## AlH$_{2}$Br(ads) → AlHBr(ads) + H(ads) on the Mo(110) surface
optB88-vdW//rev-vdW-DF2 results
remark: the same calculation in rev-vdW-DF2 missed its lab check
barrier height from the adsorbed reactant to the transition state: 0.04 eV
transition-state energy referenced to the vapour-phase reactant: -3.01 eV